A Pb-on-Si substitution in β-N₄Si₃ (μ_tot(q = -1) = 1 μB, μ_tot(q = -2) = 0 μB) was studied in hybrid DFT (HSE06) (remark: one charge is never the lowest (negative U); it has rearranged away from the named sites; such energies were too low in their lab check), where its vertical transition energy for radiative electron capture, initial charge state -1 equals 0.49 eV, its optical ionization energy (vertical) for electron detrapping from charge -2 equals 4.40 eV, its vertical PL energy, valence band hole captured by the defect at q = -2 equals 1.37 eV and its vertical optical ionization energy, hole to the valence band, initial charge state -1 equals 5.28 eV.

Within HISS, S on O's site in monoclinic ZrO2 (P21/c) (on the O site with 3 Zr neighbours at a mean 2.09 Å, net spin 0 μB at charge +6 and 1 μB at charge +5, in a metastable form at charge +5) (remark: it has rearranged away from the named sites; one charge is never the lowest (negative U); an unsure charge correction; such values missed their lab check) is found to have a vertical transition energy for radiative electron capture, initial charge state +6 of 0.54 eV and an optical ionization energy (vertical) for electron detrapping from charge +5 of 2.48 eV.

Within hybrid DFT (HSE06), Ru on Hf's site in monoclinic HfO2 (P21/c) (net spin 0 μB at charge -2 and 1 μB at charge -3) (remark: a lower electronic state was found; one charge is never the lowest (negative U); the host also self-traps holes; such energies were too low in their lab check) is found to have a vertical PL energy, valence band hole captured by the defect at q = -3 of 2.70 eV.

Within DFT (r2SCAN), a C interstitial defect in wurtzite AlN (μ_tot(q = +1) = 1 μB, μ_tot(q = 0) = 2 μB) (remark: the spin is unsure; such energies were too low in their lab check) is found to have a vertical transition energy for radiative electron capture, initial charge state +1 of 1.70 eV, an optical ionization energy (vertical) for electron detrapping from charge 0 of 3.74 eV, a vertical PL energy, valence band hole captured by the defect at q = 0 of 1.16 eV and a vertical optical ionization energy, hole to the valence band, initial charge state +1 of 3.20 eV.